Calculated properties

thermal ALD of Ru on Ru(0001) from Ru(hfac)2(CO)2, then AlH3(N(CH3)3), doses: 10 Pa for 2 s then 100 Pa for 10 s, with 5 s purges, hfac: hexafluoroacetylacetonate by a mean-field microkinetic model on RPBE//rev-vdW-DF2 (worse than guessing on published processes) (remark: this model missed its lab check; the model has no sink for the precursor's carbon, so any that stays limits growth; the cycles deposit an excess of the co-reactant's metal, with solid Ru2Al3 favoured; the co-reactant alone keeps depositing its own metal) => net Ru deposition per ALD cycle at 300 °C 0.00 atoms/nm², net Ru deposition per ALD cycle at 400 °C 0.00 atoms/nm²